Computed values

At the r2SCAN level, ThCr2Si2-type Ni2BaAs2 shows an interband ε2 (3 eV) of 4.6 and an interband ε2 (5 eV) of 7.4. At the r²SCAN+rVV10 level, Bi5Se8 (F-43m, No. 216) shows an interband ε2 (0.5 eV) of 14, an interband ε2 (0.75 eV) of 2.5, an interband ε2 (1 eV) of 7.2, an interband ε2 (1.25 eV) of 3.4, an interband ε2 (1.5 eV) of 1.0 and an interband ε2 (2 eV) of 3.4. At the r2SCAN level, Mn4ScP2 (P42/mnm, No. 136) shows an interband ε2 (0.5 eV) of 46, an interband ε2 (0.75 eV) of 33, an interband ε2 (1 eV) of 30, an interband ε2 (1.25 eV) of 30, an interband ε2 (1.5 eV) of 25 and an interband ε2 (2 eV) of 21. According to r2SCAN, AlAu (P21/m, No. 11) has an interband ε2 (3 eV) of 20 and an interband ε2 (5 eV) of 4.8. At the r2SCAN level, L21 SnNbNi2 shows an interband ε2 (0.5 eV) of 16, an interband ε2 (0.75 eV) of 23, an interband ε2 (1 eV) of 26, an interband ε2 (1.25 eV) of 16, an interband ε2 (1.5 eV) of 12 and an interband ε2 (2 eV) of 15. At the r²SCAN+rVV10 level, IrLa4AsS2 (P2/m, No. 10) shows an interband ε2 (3 eV) of 10 and an interband ε2 (5 eV) of 7.9. According to r2SCAN, RhMgGe (I4/mmm, No. 139) has an interband ε2 (0.5 eV) of 28, an interband ε2 (0.75 eV) of 21, an interband ε2 (1 eV) of 11, an interband ε2 (1.25 eV) of 14, an interband ε2 (1.5 eV) of 17 and an interband ε2 (2 eV) of 17. At the r2SCAN level, Zr4NiC3 (P63/mmc) shows an interband ε2 (3 eV) of 13 and an interband ε2 (5 eV) of 9.0.